Calculated properties

formula & symmetry & case & theory & calculated band gap [eV] \\
\hline
Al$_2$NiRu$_4$W & R-3m & +2.4% biaxial strain in the (10-10) plane, other dimensions held & HSEsol & 0.00 \\